Σ = 5 (310)/[001] symmetric tilt grain boundary of FCC Rh; r2SCAN meta-GGA; d_min(Rh-Rh) 2.45 Å